First-principles data

[r2SCAN] wurtsalt ZnZrN2: mean atomic volume = 12.3 Å^3/atom
[r2SCAN] Sc6V24C25 [C2/m]: ρ = 5.22 g/cc, decomposition energy ΔE_d (compound minus competing phases) = 35 meV/atom, cohesive energy E_c = 6.57 eV atom⁻¹, density of states at the Fermi level = 0.33 per eV per atom
[r2SCAN+rVV10] CsKAgNbS4 [C2/c, No. 15], without spin polarization: mean atomic volume = 29.2 Å^3/atom
[HSE06] TlPd2GaSe4 [P4/nmm, No. 129]: heat of formation = -0.54 eV atom⁻¹
[r2SCAN+rVV10] GaTi4Ge2SbO16 [Pmma, No. 51]: ρ = 5.29 g/cc, decomposition energy ΔE_d (compound minus competing phases) = 60 meV/atom, cohesive energy E_c = 5.87 eV atom⁻¹
[r2SCAN] TaReO6 [P21, No. 4]: heat of formation = -2.27 eV atom⁻¹
[r2SCAN] Al2Si2O7 [C2/m, No. 12], (110) facet: surface energy σ = 0.76 J m⁻²
[r2SCAN] Sc2TaCO2 [P63/mmc, No. 194]: net spin moment = 0.00 μB/atom